First-principles data

| Compound | Symmetry | Method | Magnetic moment per atom [μB per atom] |
|---|---|---|---|
| Sn2As5 | P-1, no. 2 | DFT-r2SCAN | 0.00 |
| MgIn4P4Te | P3m1, no. 156 | r²SCAN+rVV10 | 0.00 |